Computed values

## gallium arsenide in F-43m, ordered alloy formed by replacing 1 out of every 8 As atoms with P, charge-neutral Ga8As7P cell with F-43m symmetry, sheared on the (111) plane in the [11-2] direction, remaining stresses relaxed to zero
HSE06 on r2SCAN geometries results
remark: not checked against measurements; a rough estimate, from a coarse k-mesh; earlier instabilities weren't tested
τ_ideal (est. at r2SCAN γ_peak): 6.43 GPa

## Ge in Fd-3m, ordered alloy with S on 1 of 16 Ge sites, neutral Ge15S cell of symmetry F-43m, in shear on (111) along [11-2], other stresses relaxed
PBEsol results
remark: not checked against measurements; earlier instabilities weren't tested; the crystal gives way abruptly
ideal shear strength (first maximum of the true stress): 3.22 GPa
critical engineering shear strain at the stress peak: 28 %

## CdSe in F-43m, in shear on (111) along [1-10], other stresses relaxed
PBEsol results
remark: the same calculation in r2SCAN missed its lab check
ideal shear strength (first maximum of the true stress): 2.15 GPa

## cubic boron phosphide in F-43m, sheared along [-1-12] on (111), cell otherwise free to relax
HSE06 on r2SCAN geometries results
remark: the same calculation in r2SCAN missed its lab check; a rough estimate, from a coarse k-mesh
τ_ideal (est. at r2SCAN γ_peak): 44.0 GPa

## orthorhombic dimolybdenum carbide in Pbcn, ζ-Fe2N structure, a < c < b, shear along [001] on (100), remaining stresses relaxed to zero
PBEsol results
remark: the same calculation in r2SCAN missed its lab check
ideal shear strength (first maximum of the true stress): 22.5 GPa

## hexagonal Ti2AlC in P63/mmc, MAX phase, [2-1-10] shear in the (0001) plane with the other five stress components relaxed
RPBE results
remark: the same calculation in r2SCAN missed its lab check
ideal shear strength (first maximum of the true stress): 9.87 GPa

## ZrO2 in Pca21, polar orthorhombic structure, axes b < c < a, in shear on (110) along [001], other stresses relaxed
r²SCAN results
remark: this method missed its lab check; the functionals may not fail in the same way; the crystal gives way abruptly
ideal shear strength (first maximum of the true stress): 5.61 GPa

## tetragonal indium in I4/mmm, bct, (011)[1-11] shear, other stress components relaxed
r²SCAN results
remark: this method missed its lab check; in r2SCAN the structure is unstable, or nearly so, even before it's strained; so low a stress is rough, and there may be a later peak; the functionals may not fail in the same way; earlier instabilities weren't tested
ideal shear strength (first maximum of the true stress): 0.23 GPa
theoretical strength as a fraction of the shear modulus (τ_th/μ): 0.050

## cubic ruthenium in Fm-3m, relaxed shear on the (111) plane in the [11-2] direction at a fixed hydrostatic pressure of −2 GPa, stress and strain measured from equilibrium at that pressure
r²SCAN results
remark: not checked against measurements; in r2SCAN an instability sets in before the peak
ideal shear strength (first maximum of the true stress): 23.5 GPa
critical engineering shear strain at the stress peak: 21 %

## cubic niobium in Im-3m, sheared along [1-10] on (110), cell otherwise free to relax
PBEsol results
remark: the same calculation in r2SCAN missed its lab check; in r2SCAN an instability sets in before the peak
ideal shear strength (first maximum of the true stress): 9.64 GPa

## SiO2 in P41212, α-cristobalite structure, in shear on (001) along [010], other stresses relaxed
PBEsol results
remark: the same calculation in r2SCAN missed its lab check; the functionals may not fail in the same way; the crystal gives way abruptly
ideal shear strength (first maximum of the true stress): 2.84 GPa

## hexagonal cadmium sulfide in P63mc, WZ, (10-10)[-12-10] shear loading, other σ_ij = 0
PBEsol results
remark: the same calculation in r2SCAN missed its lab check
ideal shear strength (first maximum of the true stress): 2.75 GPa

## hexagonal boron nitride in P63mc, WZ, (10-10)[-12-10] shear loading, other σ_ij = 0
HSE06 on r2SCAN geometries results
remark: the same calculation in r2SCAN missed its lab check
τ_ideal (est. at r2SCAN γ_peak): 77.5 GPa

## tetragonal vanadium trialuminide in I4/mmm, D0₂₂-type, [100] shear on (010), only the resolved shear stress nonzero
PBEsol results
remark: the same calculation in r2SCAN missed its lab check
ideal shear strength (first maximum of the true stress): 23.5 GPa